DFT results

Compound & Symmetry & Functional & Static dielectric constant \\
\hline
ZnV2MoO9 & P4/n & DFT-r2SCAN & 27.7 \\
WMoO6 & P1 & r²SCAN+rVV10 & 28.1 \\